- ScOF (R-3m, no. 166): HISS theoretical minimum direct band gap 7.215 eV